Task: estimate the r2SCAN result for the (11-21) face of hexagonal MgHg₂ (P6₂22, No. 180).
Answer: E_vac − EF 4.1 eV

Q: What does r2SCAN+rVV10 give for the (102) face of orthorhombic CsIn₂SbAs (Pmmn, No. 59)?
A: The E_vac − EF is 3.7 eV.